First-principles data

With DFT-PBEsol, we obtain for SnZrGeSiO₈ (P1̄) a bulk modulus K of 218 GPa. With DFT (LDA), we obtain for SnSi₇Ge₇C (R3m) a bulk modulus K of 86 GPa.